Y2O2(CN2) in P63/mmc by r²SCAN → bulk modulus 130 GPa